Calculated properties

| Crystal | Symmetry | Functional | Result |
|---|---|---|---|
| InHOS | P21/m | HLE16 | relative permittivity ε_r (electronic contribution, averaged over directions) 3.802; polarization-averaged long-wavelength refractive index 1.950 |
| ordered In0.75Ga0.25P0.75Sb0.25 | R3m | MACE-MPA-0 (machine-learned potential) | E_f -0.22 eV per atom |